{"formula": "Sc2BiO2", "sg": "I4/mmm", "case": "(103)-oriented surface", "xc": "DFT-PBEsol", "E_vac − E_F [eV]": 3.74}
{"formula": "Ta2HfN", "sg": "P4/nmm", "case": "(001)-oriented surface", "xc": "DFT-r2SCAN", "E_vac − E_F [eV]": 3.00}
{"formula": "CuPt-type AgPd", "case": "(10-14)-oriented surface", "xc": "r2SCAN+rVV10", "E_vac − E_F [eV]": 4.81}
{"formula": "GaRhSc2", "sg": "P4/mmm", "case": "(103)-oriented surface", "xc": "r2SCAN+rVV10", "E_vac − E_F [eV]": 3.79}
{"formula": "Pt4Y3La2", "sg": "P2_1/c", "case": "(100)-oriented surface", "xc": "DFT-r2SCAN", "E_vac − E_F [eV]": 3.23}
{"formula": "MnCoGe", "sg": "Pnma", "case": "(210) surface", "xc": "DFT-r2SCAN", "E_vac − E_F [eV]": 4.60}
{"formula": "Mo7W", "sg": "R-3m", "case": "(02-21)-oriented surface", "xc": "DFT-r2SCAN", "E_vac − E_F [eV]": 3.96}
{"formula": "Sn4Au2Pt", "sg": "C2/m", "case": "(10-1)-oriented surface", "xc": "RPBE", "E_vac − E_F [eV]": 4.14}
{"formula": "Sn2Zn3Rh2", "sg": "P6_3/mmc", "case": "(10-11)-oriented surface", "xc": "DFT-r2SCAN", "E_vac − E_F [eV]": 4.38}
{"formula": "Pd3B", "sg": "Pnma", "case": "(001) surface", "xc": "RPBE", "E_vac − E_F [eV]": 4.70}
{"formula": "Al9ZrTb2", "sg": "P4/mmm", "case": "(110)-oriented surface", "xc": "DFT-r2SCAN", "E_vac − E_F [eV]": 3.80}
{"formula": "Nb2CuSi2", "sg": "Immm", "case": "(121) surface", "xc": "DFT-r2SCAN", "E_vac − E_F [eV]": 4.34}
{"formula": "Ga3Ta5", "sg": "I4/mcm", "case": "(211)-oriented surface", "xc": "DFT-r2SCAN", "E_vac − E_F [eV]": 4.51}
{"formula": "AlPt2Mg", "sg": "P4/mmm", "case": "(110)-oriented surface", "xc": "DFT-r2SCAN", "E_vac − E_F [eV]": 4.54}
{"formula": "InSi6Te8", "sg": "R-3", "case": "(0001) surface", "xc": "r2SCAN+rVV10", "E_vac − E_F [eV]": 4.60}
{"formula": "Hf3CN2", "sg": "Immm", "case": "(010)-oriented surface", "xc": "DFT-r2SCAN", "E_vac − E_F [eV]": 2.36}